First-principles data

| compound | functional | energy of the sextet relative to the quartet [kJ/mol] | energy of the doublet relative to the quartet [kJ/mol] |
|---|---|---|---|
| gaseous RuBr3 | ωB97M-V//PBE0-D3(BJ) | 31.3 | 42.1 |
| gaseous RuI3 | ωB97M-V//PBE0-D3(BJ) | 27.8 | 33.6 |